We ran hybrid DFT (HSE06) on KNa4Cl5 in I4/mmm and found that its theoretical smallest direct band-gap energy Eg,dir is 6.41 eV.

When cubic FeCoGaGe in F-43m (double counting: fixed, kelvin: 600) is calculated with PBEsol+DMFT at 600 K with a fixed double counting, paramagnetic, the DMFT-calculated electronic gap of the paramagnet is 0.0 eV, the mass enhancement m*/m from DFT+DMFT is 1.7, the DMFT Sommerfeld coefficient Cel/T per formula unit is 9.6 mJ/(mol K²), the largest dynamically screened local magnetic moment along a single axis in the paramagnetic phase (DMFT) is 0.5 μ_B and the largest equal-time local moment ⟨m_z²⟩^(1/2) from dynamical mean-field theory (DMFT) is 1.75 μ_B.

When trigonal Pd₄SbTe₇ in P3m1 is calculated with PET-MAD, harmonic (on a structure that the potential relaxed and DFT didn't), the frequency of the softest zone-centre optic mode with a machine-learning interatomic potential (negative when imaginary) is 71 1/cm, the maximum phonon frequency at Γ from a machine-learned interatomic potential (no NAC) is 184 1/cm, the lowest phonon frequency at cell-doubling wavevectors from a machine-learning potential (negative if imaginary) is 38 1/cm, the frequency of the most unstable phonon mode with a machine-learned interatomic potential (negative, or 0 if all modes are stable) is 0 1/cm, the highest phonon frequency from a machine-learned interatomic potential is 184 1/cm and the MLIP-predicted mean phonon wavenumber is 113 1/cm.

When perovskite lanthanum vanadite in Pnma (kelvin: 600) is calculated with PBEsol+DMFT on the frontier bands at 600 K, paramagnetic, the PM-phase gap of the frontier-band model within DMFT is 0.90 eV, the lasting local magnetic moment from dynamical mean-field theory for the frontier bands is 2 μ_B and the instantaneous local moment √⟨m_z²⟩ from DMFT for the frontier bands is 1.98 μ_B. In experiments on LaVO3 (perovskite, Pnma), the optical gap is 1.0 eV (approximate value).

When orthorhombic Li₅Mn₆N₆ in Pmm2 is calculated with DFT (r2SCAN), the enthalpy of formation is -0.52 eV/atom.

We ran hybrid DFT (HSE06) on orthorhombic Tl₂Mg₃Se₄ in Ibam and found that its theoretical smallest direct band-gap energy Eg,dir is 2.87 eV.

When VFe2Co in Fm-3m is calculated with DFT (r2SCAN), the cell volume per atom is 12.1 Å3/atom.

When triclinic iodine (I) in P-1 is calculated with r²SCAN+D3, the enthalpy of formation is 0.03 eV/atom.

We ran DFT-PBE on cubic MgPd₂Sn in Fm-3m and found that its K0 is 113 GPa.

We ran a learned potential, on a structure that the potential relaxed and DFT didn't on orthorhombic CsSi₂N₃ in Ama2 and found that its MLIP-relaxed volume (no DFT relaxation) is 13.78 Å3/atom, its MLFF formation energy E_form of the MLFF-optimised structure without DFT re-optimisation is -0.720 eV/atom and its ΔE_MLIP vs. competing phases (MLIP-relaxed, not DFT-relaxed) is 260 meV atom⁻¹.

We ran DFT-PBEsol on trigonal NaVTeO₆ in P3 and found that its density ρ is 4.26 g/cm³.

We ran r²SCAN+rVV10 on double perovskite Ba₂YBiO₆ and found that its mass of O₂ liberated in step 1 per unit mass of starting material is 2.4 %.

When hexagonal Mo₂MnBe₃ in P6₃/mmc is calculated with DFT (r2SCAN), the density ρ is 6.72 g/cm³, the energy relative to competing phases is 88 meV atom⁻¹, the atomization energy per atom is 4.48 eV/atom and the density of states at the Fermi level is 0.49 per eV per atom.

When orthorhombic NiFeOF₃ in Pmmm is calculated with r²SCAN+U, the enthalpy of formation is -2.17 eV/atom.

We ran DFT (r2SCAN) on BaCdTl in P-62m and found that its enthalpy of formation is -0.37 eV/atom.

We ran DFT (r2SCAN) on tetragonal ordered Na₀.₅Li₀.₅BO₂ in I-4 and found that its density ρ is 3.04 g/cm³, its energy relative to competing phases is 78 meV atom⁻¹ and its atomization energy per atom is 5.72 eV/atom.